Calculated properties

Fe2YLuLi2H12 (No. 115) / r2SCAN / formation energy -0.53 eV per atom
PtAcAs (P2<sub>1</sub>3, cubic) / r2SCAN / density 11.00 g/cm³ / energy above competing phases 190 meV/atom / cohesive energy 5.27 eV/atom
Y<sub>2</sub>C<sub>13</sub>F (P3m1, trigonal) / a learned potential, on a structure that the potential relaxed and DFT didn't / volume by a learned potential, on a structure that it relaxed and DFT didn't 10.32 Å³ per atom / formation energy by a learned potential, on a structure that it relaxed and DFT didn't -0.348 eV per atom / energy above rivals by a learned potential, on a structure that it relaxed and DFT didn't 155 meV per atom
SnBaSeS<sub>2</sub> (Pnma, orthorhombic) / HSE06+D3 / calculated band gap 1.05 eV